Simulation summary

r²SCAN gives Zn<sub>3</sub>In<sub>2</sub>O<sub>6</sub> (R3m, #160) a mass per unit volume of 6.19 g/cm3, an E<sub>hull</sub> (compound itself excluded from the hull) of 84 meV per atom and a cohesion energy of 4.04 eV per atom.

r2SCAN+rVV10, against HSE06's band edges gives H in an interstitial position in Br6In2Th (C2/c, no. 15) an energy separation between the deepest defect level and the nearest band edge of 1.58 eV, a donor level below the CBM of 1.93 eV and a H<sub>i</sub> acceptor level above the VBM of 1.58 eV.